- zinc-blende InP [F-43m], Au on In's site, charge +1, spin 3/2, about Td symmetry, nucleus: In with 4 P at 2.56 Å, 7.22 Å from the atom with the most spin, mean of 12 alike: HSE (remark: the ground state is unsure; the isotropic part lacks core polarization) isotropic ¹¹⁵In hyperfine coupling a -5.83 MHz, axial ¹¹⁵In hyperfine coupling b (A∥ = a + 2b) -0.12 MHz
- beta-Si3N4 (10-10) (clean surface), surface Si atom (bonded to 3 N, and to Cl of the adsorbate; 0.5 Å above the adsorbate-free surface's top heavy atom; one of 2 alike) beside reacted AlCl3 (split into AlCl (on N) and 2 × Cl (on Si)), areal coverage of 0.76 per square nanometer: HSE06 ΔSCF on r²SCAN+rVV10 geometries (remark: its lab check passed, but had no case like this; other products may be lower) core-level Si 2p3/2 binding energy (from the vacuum level of the adsorbate-free surface, calibrated to one measured line) 108.28 eV, core-level Si 2p3/2 binding-energy shift (relative to the substrate's own line) 0.84 eV